crystal, symmetry, system, method, remark, result
NiSi2, Fm-3m, N on Si's site, DFT-PBEsol, not checked against measurements, "formation energy relative to the unstrained crystal at -1.5% hydrostatic volume strain -123 meV; formation energy relative to the unstrained crystal at +1.5% hydrostatic volume strain 118 meV; change in defect formation energy at -2% biaxial strain in the (001) plane -103 meV; change in defect formation energy at +2% biaxial strain in the (001) plane 69 meV; formation energy change ΔE_form (uniaxial stress ∥ [100], -1% strain) -14 meV; formation energy change ΔE_form (uniaxial stress ∥ [100], +1% strain) 13 meV"
ordered Hf₀.₅Zr₀.₅O₂, "Pc, No. 7", "Mn dopant on a Hf site (Mn(Hf)), an ordered alloy, in its lowest form at each charge", DFT-HSE06, the supercell may bias an open shell's anisotropy; not checked against measurements, "variation in defect formation energy with Fermi level at the top of the valence band, charge state -2, isotropic volume change of -1.5% 96 meV; variation in defect formation energy with Fermi level at the top of the valence band, charge state -2, isotropic volume change of +1.5% -92 meV; change in defect formation energy at -2% biaxial strain in the (001) plane for charge state -2, with the Fermi level at the VBM 82 meV; change in defect formation energy at +2% biaxial strain in the (001) plane for charge state -2, with the Fermi level at the VBM -124 meV; strain-induced shift in formation energy for charge state q = -2 with EF at the valence band maximum, uniaxial stress along [100], ε = -1% -28 meV; strain-induced shift in formation energy for charge state q = -2 with EF at the valence band maximum, uniaxial stress along [100], ε = +1% 20 meV"
ZnGaInO₄, "P2/m, No. 10", "Zn-on-Ga antisite defect next to a Si dopant on a Ga site (Zn(Ga)–Si(Ga)), with its cations ordered, in its lowest form at each charge", DFT-HSE06, the supercell may bias an open shell's anisotropy; not checked against measurements, "variation in defect formation energy with Fermi level at the top of the valence band, charge state +1, isotropic volume change of -1.5% 54 meV; variation in defect formation energy with Fermi level at the top of the valence band, charge state +1, isotropic volume change of +1.5% -62 meV; change in defect formation energy at -2% biaxial strain in the (001) plane for charge state +1, with the Fermi level at the VBM -237 meV; change in defect formation energy at +2% biaxial strain in the (001) plane for charge state +1, with the Fermi level at the VBM 202 meV; strain-induced shift in formation energy for charge state q = +1 with EF at the valence band maximum, uniaxial stress along [100], ε = -1% -44 meV; strain-induced shift in formation energy for charge state q = +1 with EF at the valence band maximum, uniaxial stress along [100], ε = +1% 42 meV"
CuAu-I ordered In₀.₅Ga₀.₅As, -, "interstitial H next to a Si dopant on a Ga site (Hᵢ–Si(Ga)), an ordered alloy, in its lowest form at each charge", DFT-HSE06, not checked against measurements, "change in defect formation energy at -1.5% volumetric strain under hydrostatic deformation, charge state 0 -8 meV; change in defect formation energy at +1.5% volumetric strain under hydrostatic deformation, charge state 0 4 meV; formation enthalpy change of the defect in charge state 0 with -2% equibiaxial strain in the (001) plane -7 meV; formation enthalpy change of the defect in charge state 0 with +2% equibiaxial strain in the (001) plane -4 meV; strain-induced shift in formation energy for the lowest-energy defect orientation, uniaxial stress along tetragonal [100], -1% strain, q = 0 -4 meV; strain-induced shift in formation energy for the lowest-energy defect orientation, uniaxial stress along tetragonal [100], +1% strain, q = 0 -6 meV"
β-Ga₂O₃, "C2/m, No. 12", "missing O atom next to a missing O atom (v(O)–v(O)), in its lowest form at each charge", DFT-HSE06, not checked against measurements, "change in defect formation energy at -1.5% volumetric strain under hydrostatic deformation, charge state 0 -94 meV; change in defect formation energy at +1.5% volumetric strain under hydrostatic deformation, charge state 0 71 meV; formation enthalpy change of the defect in charge state 0 with -2% equibiaxial strain in the (001) plane -374 meV; formation enthalpy change of the defect in charge state 0 with +2% equibiaxial strain in the (001) plane 291 meV; ΔEf (q = 0) at -1% strain under uniaxial stress along [100] 78 meV; ΔEf (q = 0) at +1% strain under uniaxial stress along [100] -91 meV"
CaF2-type CoSi₂, -, Co-on-Si antisite defect (Co(Si)), DFT-PBEsol, not checked against measurements, "formation energy relative to the unstrained crystal at -1.5% hydrostatic volume strain -16 meV; formation energy relative to the unstrained crystal at +1.5% hydrostatic volume strain 15 meV; change in defect formation energy at -2% biaxial strain in the (001) plane -21 meV; change in defect formation energy at +2% biaxial strain in the (001) plane 12 meV; formation energy change ΔE_form (uniaxial stress ∥ [100], -1% strain) -3 meV; formation energy change ΔE_form (uniaxial stress ∥ [100], +1% strain) 2 meV"
diamond cubic Si, -, "interstitial C next to In at a substitutional site (Cᵢ–In(Si)), in its lowest form at each charge", DFT-HSE06, -, "change in defect formation energy at -1.5% volumetric strain under hydrostatic deformation, charge state 0 178 meV; change in defect formation energy at +1.5% volumetric strain under hydrostatic deformation, charge state 0 -175 meV; E_f(ε) − E_f(0) for charge state q = 0, biaxial strain ε = -2% in the (001) plane, most favorable orientation -25 meV; E_f(ε) − E_f(0) for charge state q = 0, biaxial strain ε = +2% in the (001) plane, most favorable orientation -455 meV; formation enthalpy change of the defect in charge state 0 with uniaxial loading along [110] to -1% strain, preferred orientation -67 meV; formation enthalpy change of the defect in charge state 0 with uniaxial loading along [110] to +1% strain, preferred orientation -147 meV"
baddeleyite-type HfO₂, -, "As dopant on an O site (As(O)), in its lowest form at each charge", DFT-HSE06, not checked against measurements, "variation in defect formation energy with Fermi level at the top of the valence band, charge state -1, isotropic volume change of -1.5% 145 meV; variation in defect formation energy with Fermi level at the top of the valence band, charge state -1, isotropic volume change of +1.5% -147 meV; change in defect formation energy at -2% biaxial strain in the (001) plane for charge state -1, with the Fermi level at the VBM 839 meV; change in defect formation energy at +2% biaxial strain in the (001) plane for charge state -1, with the Fermi level at the VBM -779 meV; strain-induced shift in formation energy for charge state q = -1 with EF at the valence band maximum, uniaxial stress along [100], ε = -1% 63 meV; strain-induced shift in formation energy for charge state q = -1 with EF at the valence band maximum, uniaxial stress along [100], ε = +1% -77 meV"
bcc Fe, "Im-3m, No. 229", Sn at a substitutional site (Sn(Fe)), RPBE, this method missed its lab check, "formation energy relative to the unstrained crystal at -1.5% hydrostatic volume strain 196 meV; formation energy relative to the unstrained crystal at +1.5% hydrostatic volume strain -196 meV; change in defect formation energy at -2% biaxial strain in the (110) plane 320 meV; change in defect formation energy at +2% biaxial strain in the (110) plane -272 meV; formation energy change ΔE_form (uniaxial stress ∥ [100], -1% strain) 39 meV; formation energy change ΔE_form (uniaxial stress ∥ [100], +1% strain) -40 meV"
zinc-blende BN, -, "Fe dopant on a B site (Fe(B)), in its lowest form at each charge", DFT-HSE06, not checked against measurements, "change in defect formation energy at -1.5% volumetric strain under hydrostatic deformation, charge state 0 391 meV; change in defect formation energy at +1.5% volumetric strain under hydrostatic deformation, charge state 0 -381 meV; formation enthalpy change of the defect in charge state 0 with -2% equibiaxial strain in the (001) plane 800 meV; formation enthalpy change of the defect in charge state 0 with +2% equibiaxial strain in the (001) plane -801 meV; ΔEf (q = 0) at -1% strain under uniaxial stress along [110] 200 meV; ΔEf (q = 0) at +1% strain under uniaxial stress along [110] -204 meV"
β-Si₃N₄, "P6₃/m, No. 176", "O dopant on a N site next to a C dopant on a N site (O(N)–C(N)), in its lowest form at each charge", DFT-HSE06, the pair may not be bound; not checked against measurements, "variation in defect formation energy with Fermi level at the top of the valence band, charge state +2, isotropic volume change of -1.5% 11 meV; variation in defect formation energy with Fermi level at the top of the valence band, charge state +2, isotropic volume change of +1.5% -19 meV; change in defect formation energy at -2% biaxial strain in the (001) plane for charge state +2, with the Fermi level at the VBM 327 meV; change in defect formation energy at +2% biaxial strain in the (001) plane for charge state +2, with the Fermi level at the VBM -444 meV; change in defect formation energy at -1% strain under uniaxial stress along [100] for charge state +2, most favorable orientation, Fermi level at the VBM 56 meV; change in defect formation energy at +1% strain under uniaxial stress along [100] for charge state +2, most favorable orientation, Fermi level at the VBM -57 meV"
hexagonal GaN, -, "interstitial H next to a F dopant on a N site (Hᵢ–F(N)), in its lowest form at each charge", DFT-HSE06, not checked against measurements, "variation in defect formation energy with Fermi level at the top of the valence band, charge state +1, isotropic volume change of -1.5% 171 meV; variation in defect formation energy with Fermi level at the top of the valence band, charge state +1, isotropic volume change of +1.5% -169 meV; change in defect formation energy at -2% biaxial strain in the (001) plane for charge state +1, with the Fermi level at the VBM 339 meV; change in defect formation energy at +2% biaxial strain in the (001) plane for charge state +1, with the Fermi level at the VBM -257 meV; change in defect formation energy at -1% strain under uniaxial stress along [100] for charge state +1, most favorable orientation, Fermi level at the VBM 40 meV; change in defect formation energy at +1% strain under uniaxial stress along [100] for charge state +1, most favorable orientation, Fermi level at the VBM -69 meV"
zinc-blende Si₀.₅Ge₀.₅, "F-43m, No. 216", "S dopant on a Si site (S(Si)), an ordered alloy, in its lowest form at each charge", DFT-HSE06, not checked against measurements, "change in defect formation energy at -1.5% volumetric strain under hydrostatic deformation, charge state 0 31 meV; change in defect formation energy at +1.5% volumetric strain under hydrostatic deformation, charge state 0 -35 meV; formation enthalpy change of the defect in charge state 0 with -2% equibiaxial strain in the (001) plane 6 meV; formation enthalpy change of the defect in charge state 0 with +2% equibiaxial strain in the (001) plane -103 meV; ΔEf (q = 0) at -1% strain under uniaxial stress along [110] 2 meV; ΔEf (q = 0) at +1% strain under uniaxial stress along [110] -27 meV"
theta-Al₂O₃, "C2/m, No. 12", "interstitial H next to a Mg dopant on an Al site (Hᵢ–Mg(Al)), in its lowest form at each charge", DFT-HSE06, the pair may not be bound; not checked against measurements, "variation in defect formation energy with Fermi level at the top of the valence band, charge state -2, isotropic volume change of -1.5% 220 meV; variation in defect formation energy with Fermi level at the top of the valence band, charge state -2, isotropic volume change of +1.5% -216 meV; change in defect formation energy at -2% biaxial strain in the (001) plane for charge state -2, with the Fermi level at the VBM 402 meV; change in defect formation energy at +2% biaxial strain in the (001) plane for charge state -2, with the Fermi level at the VBM -403 meV; strain-induced shift in formation energy for charge state q = -2 with EF at the valence band maximum, uniaxial stress along [100], ε = -1% 75 meV; strain-induced shift in formation energy for charge state q = -2 with EF at the valence band maximum, uniaxial stress along [100], ε = +1% -70 meV"
ZrSiO₄, "I4₁/amd, No. 141", "missing Zr atom (v(Zr)), in its lowest form at each charge", DFT-HSE06, not checked against measurements, "variation in defect formation energy with Fermi level at the top of the valence band, charge state -2, isotropic volume change of -1.5% 139 meV; variation in defect formation energy with Fermi level at the top of the valence band, charge state -2, isotropic volume change of +1.5% -196 meV; change in defect formation energy at -2% biaxial strain in the (001) plane for charge state -2, with the Fermi level at the VBM 24 meV; change in defect formation energy at +2% biaxial strain in the (001) plane for charge state -2, with the Fermi level at the VBM -355 meV; change in defect formation energy at -1% strain under uniaxial stress along [100] for charge state -2, most favorable orientation, Fermi level at the VBM -36 meV; change in defect formation energy at +1% strain under uniaxial stress along [100] for charge state -2, most favorable orientation, Fermi level at the VBM -126 meV"
alpha-quartz GeO₂, -, "B dopant on a Ge site (B(Ge)), in its lowest form at each charge", DFT-HSE06, the supercell may bias an open shell's anisotropy; not checked against measurements, "change in defect formation energy at -1.5% volumetric strain under hydrostatic deformation, charge state 0 -32 meV; change in defect formation energy at +1.5% volumetric strain under hydrostatic deformation, charge state 0 29 meV; formation enthalpy change of the defect in charge state 0 with -2% equibiaxial strain in the (001) plane -58 meV; formation enthalpy change of the defect in charge state 0 with +2% equibiaxial strain in the (001) plane 46 meV; formation enthalpy change of the defect in charge state 0 with uniaxial loading along [100] to -1% strain, preferred orientation -30 meV; formation enthalpy change of the defect in charge state 0 with uniaxial loading along [100] to +1% strain, preferred orientation -4 meV"